## ZrCuSi(210) (Pnma)
r2SCAN results
remark: on (210)
barrier to splitting gaseous H2 in r2SCAN: 0 eV